Computed values

low quartz (SiO2), germanium atom occupying a silicon lattice site complexed with an interstitial copper atom, charge 0, spin 1/2, about C1 symmetry, nucleus: Ge with 4 O at 1.76 to 2.09 Å and 1 Cu at 2.33 Å, part of the defect, 2.33 Å from the atom with the most spin by PBEsol on HSE06 geometries (remark: this charge is never the stable one) -> C_Q(⁷³Ge) 35.9 MHz, net unpaired spin inside the atomic Voronoi polyhedron 0.223 electrons
α-quartz GeO2 (P3121), Hf on Ge's site next to N on O's site, charge +1, spin 1, about C1 symmetry, nucleus: Ge with 3 O at 1.73 Å and 1 N at 1.90 Å, 1.9 Å from the atom with the most spin by r2SCAN on HSE06 geometries -> C_Q(⁷³Ge) -17.8 MHz, net unpaired spin inside the atomic Voronoi polyhedron -0.006 electrons